Simulation summary

Within HSE06@PBE, AlTaO4 (Pbcn) is found to have a calculated bandgap of 5.30 eV.